First-principles data

Q: What does DFT-HSE06 give for CsRbTe (P4/nmm) (+1.5% biaxial strain in the (001) plane)?
A: The theoretical VBM–CBM gap is 2.56 eV.